Simulation summary

Within PBE0-D3(BJ)//ωB97X-D3(BJ), the gas-phase dissociative ionization e⁻ + MoO2(OMe)2 → MoO(OMe)2⁺ + O + 2 e⁻ (remark: not checked against measurements) is found to have a thermochemical threshold at 0 K of 13.59 eV.
Interstitial H in ZnInGaO4 (R3m) was studied in r²SCAN with HSE06 band edges (remark: a lower state may be missing), where its most positive stable charge state equals 1 e and its lower end of the stable charge-state range equals 0.00 e.
Within optB88-vdW on rev-vdW-DF2 geometries, an ordered monolayer of the thiol C18H38S (R-SH → RS* + ½ H2, R = octadecyl) on pristine Cu(100) (5.26 molecules/nm², 2 per cell) (remark: not checked against measurements; noisy by about 0.05 eV) is found to have a work function of the bare surface of 4.83 eV.
Sn$_{2}$Ni$_{2}$La (P4/nmm, no. 129) (cell and coordinates from the r²SCAN meta-GGA) was studied in DFT-PBEsol, where its average Fermi velocity equals 4.64 ×10⁵ m/s.
the reaction MoCl* + H* → Mo* + HCl* on Mo/N-terminated β-Mo2N(001) was studied in rev-vdW-DF2 (remark: this method puts whole depositions too far uphill), where its ΔE$_{r}$ (each adsorbed species calculated separately) equals 2.43 eV.
Within DFT-r2SCAN, P42/nmc tetragonal HfO$_{2}$, Al on 12.5% of cation sites, compensating O vacancies on 3.12% of O sites (Hf$_{28}$Al$_{4}$O$_{62}$ SQS supercell, one configuration, matched to the polar phase's (111) plane at -2% biaxial strain, own lowest-energy orientation) (remark: the same calculation in r2SCAN+rVV10 missed its lab check; the tetragonal cell is distorted, and is tetragonal only on average) is found to have an average clamped static dielectric constant of 24.3, a static ε$_{zz}$ at fixed strain, z along the film normal and the fourfold axis at about 55° to z of 25.0, a lowest principal low-frequency permittivity at constant strain, electronic plus ionic of 17.9, an ε$_{2}$^S (static, ε$_{1}$^S ≤ ε$_{2}$^S ≤ ε$_{3}$^S, principal values) of 25.4 and a largest principal static ε$_{r}$ at constant strain of 29.6.
A defect pair of a vacant oxygen site and a carbon-for-oxygen substitution (Va$_\text{O}$–C$_\text{O}$) in ZrHfO$_{4}$ (Pc, no. 7) (polar orthorhombic phase, Hf and Zr in alternate (001) planes, charge +3, spin 1/2, on the O site with 1 Hf and 2 Zr at a mean 2.11 Å and the O site with 2 Hf and 1 Zr at a mean 2.11 Å, about C1 symmetry, nucleus: C with 1 O at 1.40 Å, 2 Hf at 2.19 to 2.42 Å and 1 Zr at 2.27 Å, part of the defect and with the most spin) was studied in r²SCAN on HSE06 geometries (remark: in a test radical the isotropic part was over 25% off the all-electron value), where its isotropic ¹³C hyperfine coupling constant equals 120 MHz and its dipolar ¹³C hyperfine coupling constant T (A∥ = a$_{iso}$ + 2T) equals 65.8 MHz.
Bis(ethylcyclopentadienyl)ruthenium adsorbed on a full inhibitor layer of bis(dimethylamino)dimethylsilane (bound by SiMe2(NMe2)2 + H* → SiC4H12N* + C2H7N; 0.7 per nm²) on methylated a-SiO$_{2}$ (SiOCH model) with 2.8 Si-CH$_{3}$ and 1.4 OH per nm² (1.45 nm² periodic slab, gas held at 10 Pa) was studied in transition-state theory on r²SCAN+rVV10 (remark: not checked against measurements; one patch of a glass that a learned potential made; the slab may have a lower form; with estimated vibrations), where its log10 of the fractional coverage of physisorbed or chemisorbed intact molecules in equilibrium with the gas at 250 °C, not counting reactions equals -7.9.
The nickel interstitial (Ni$_\text{i}$) in AlIn$_{3}$As$_{4}$ (P$\bar{4}$3m, no. 215) (alloy with ordered site occupancies) was studied in r²SCAN+rVV10 with HSE06 band edges (remark: a lower state may be missing), where its most positive stable charge state equals 1 e and its lower end of the stable charge-state range equals 0.00 e.
Within r²SCAN+rVV10, the reaction O-H* + MoO2Cl2 → O-MoO2Cl* + HCl at a full inhibitor layer of trimethoxy(propyl)silane (bound by Si(nPr)(OMe)3 + H* → SiC5H13O2* + CH4O; 2.5 per nm²) on amorphous HfO$_{2}$ with 6.7 OH/nm² (1.19 nm² periodic slab model) (remark: not checked against measurements; from a constrained structure, not a true saddle; one patch of a glass that a learned potential made) is found to have a saddle-point energy relative to the isolated reactants of 0.48 eV, an activation barrier relative to the adsorbed state of 0.88 eV and a ΔE‡ shift of the TS level by the inhibitor (inhibited − uninhibited, best site on each) of 1.60 eV.
Within ωB97X-D3(BJ), the saddle point for the gas-phase SiCl$_{4}$ + AlH$_{3}$ → SiHCl$_{3}$ + AlH$_{2}$Cl ligand-exchange reaction (step 2 of the 2-step path with 2S+1 = 1) is found to have a modulus of the imaginary frequency ω‡ of 96 cm-1, a d(Si–Al) of the additional bond between the reactants of 2.88 angstrom, a MBO of the extra Si–Al bond between the two reactants of 0.18 and a net Hirshfeld charge on the first reactant moiety of -0.03 e.
Within r²SCAN+rVV10, the reaction Ta-O + H2 → Ta-H + H-O of one molecule with one Ta-O bond in vitreous Ta$_{2}$O$_{5}$ (scission of a representative 2.05 Å bond, with 6 O around the attacked tantalum and 3 Ta around the leaving oxygen, whose other bonds lie 108° and 124° from it) (remark: a learned potential made the glass; reducing the cations instead may be far more favourable; the attacked bond doesn't fully break) is found to have a ZPE(products) − ZPE(free reactant molecule) − ZPE(empty glass) of 0.27 eV.